Calculated properties

Formula & Space group & System & Method & Distance from P to its nearest atom (in the bulk, charge +1) [Å] & Löwdin charge of P (in the bulk, charge +1) [e] \\
\hline
Ge & Fd-3m & P on Ge's site at the 90° Shockley partial, Burgers vector 1/6⟨112⟩, line along ⟨110⟩, glide plane (111), core structure: glide set, with the single-period reconstruction, one defect per 16.1 Å of line & r²SCAN & 2.43 & 0.07 \\